Within HSE06 on r2SCAN geometries, an In atom (bonded to 6 O; 2.66 Å from the defect) at interstitial H (charge +1; as a hydroxyl; nearest metals Zn at 2.6 Å, In at 2.6 Å, Ga at 2.6 Å, In at 2.7 Å and Zn at 2.8 Å) in amorphous InGaZnO4 (remark: such values missed their lab check, which had only other elements; a learned potential made the glass; includes a lasting rearrangement of the glass; the sign means little, as η is near 1) is found to have a ¹¹⁵In NMR quadrupolar coupling parameter C_Q of -128 MHz.